{"compound": "bare Cu(111)", "system": "surface Cu atom (bonded to 9 Cu, and to 2 Si of the adsorbate; 0.1 Å above the adsorbate-free surface's top heavy atom) beside intact adsorbed Si2H6, coverage 1.14 per nm²", "method": "PBEsol ΔSCF on r2SCAN+rVV10 geometries", "remark": "its lab check passed, but had no case like this; partly dissociated, with a bond stretched by over 18%; at best metastable, as a reacted form is lower", "binding energy Eb of the copper 2p3/2 level with respect to the Fermi energy after calibration to one experimental line [eV]": 933.50, "ΔEB(Cu 2p3/2) relative to the substrate line [eV]": 0.69}